First-principles data

Within r2SCAN, a F substitutional on O complexed with a Ge substitutional on La (FO–GeLa) in hexagonal La2O3 (net charge 0, at the O lattice position having 4 La atoms 2.37 to 2.45 Å away) (remark: such values missed their lab check, which had only other elements) is found to have a La 3d core-electron binding energy shift ΔCEBE referenced to defect-free bulk (initial-state model, mean of 2 atoms at a distance of 3.3 Å from the defect centre) of 0.17 eV, an initial-state La 3d core-level binding energy shift relative to the pristine crystal for an atom 3.4 Å from the defect center of 0.14 eV, a La 3d core-electron binding energy shift ΔCEBE referenced to defect-free bulk (initial-state model, mean of 2 atoms at a distance of 4.2 Å from the defect centre) of 0.11 eV, an initial-state La 3d core-level binding energy shift relative to the pristine crystal for an atom 5.3 Å from the defect center of -0.33 eV and an initial-state La 3d core-level binding energy shift relative to the pristine crystal for an atom 5.4 Å from the defect center of -0.29 eV.